Computed values

Compound & Symmetry & System & Functional & Remark & Result & lab value \\
\hline
Ag₃AuHg₄Te₄I₄ & #6 & - & GGA-PBEsol & - & effective mass of electrons 0.22 mₑ & - \\
chalcopyrite-type zinc germanium phosphide & - & - & HSE03 & - & calculated minimum direct band gap 1.940 eV & smallest direct gap 2.34 eV (chalcopyrite, 298 K, at Gamma) \\
BiSb3S3Te3 & - & neutral S-on-Te antisite (site 1 of 3) in a sheet, 20-atom cell & WC & doubtful & IP 5.69 eV & - \\
β-NaFeO2-type magnesium silicon nitride & - & (0 1 0)-oriented surface, 16.2 Å film & PBE+D3(BJ) & - & conduction band minimum below the vacuum level 2.61 eV & - \\
MnCoPdNi & Pmm2 & (110) surface, 6.3 Å film & r²SCAN & - & net magnetic moment μ 1.76 Bohr magnetons per atom & - \\
Pb₆S₃SeTe₂ & #12 & - & HSE06 & - & calculated energy band gap 0.98 eV & - \\
Na14Mn2O9 & P-3 & neutral O vacancy (site 2 of 3), 25-atom cell & r²SCAN & - & calculated maximum gap around the Fermi energy 0.453 eV; calculated electronic gap between occupied and empty levels 0.453 eV & - \\
VNbO₄ & #113 & (1 0 0)-oriented surface, 9.4 Å film & CHGNet 0.3.0 (machine-learned potential) & - & γ_surf 0.64 J/m^2 & - \\